AM05 run on Ba4Pd4Li3AgZn4 [R3m] (remark: doubtful: it includes the strain energy of another functional's geometry) finished: enthalpy of formation = -0.3 eV/atom
PBEsol run on orthorhombic Mn1 Ni3 Pt2 [Pmmm], at 8 GPa finished: spin polarization near E_F = 12.98 %, maximum local spin moment = 2.858 Bohr magnetons
PET-OMat-S (machine-learned potential) run on monoclinic Al2 Ga1 In1 N4 [C2/m], -0.75% uniaxial strain along [001] finished: atomic volume = 10 Å3/atom
SevenNet-0+D3(BJ) (machine-learned potential) run on monoclinic As2 C2 O6 S2 [C2/c], at 6 GPa finished: atomic volume = 12 Å3/atom